Calculated properties

Crystal  System  Method  Remark  Activation barrier from reactants adsorbed at infinite separation [eV]
the reaction Ir(CH2CHCH2)(CO)3* + O* → Ir(CO)3* + CH2CH(CH2)O* on Ir(211) precovered with 7.7 O per nm²  1.82 nm² cell  rev-vdW-DF2  this method missed its lab check on clean surfaces' barriers; an adsorbed state may be short-lived; it may split as it lands; an earlier saddle may be higher  1.23
reaction Rh(acac)(cod)* + O* → Rh(cyclo[CH2CH2CHCHCH2CHCHCH])(acac)* + OH* on Rh(211) precovered with 7.9 O per nm²  1.78 nm² cell, acac: acetylacetonate, cod: 1,5-cyclooctadiene  RPBE//rev-vdW-DF2  the surface itself rearranges; the layer rearranges into a higher form than its reference, and a lower one may exist  1.88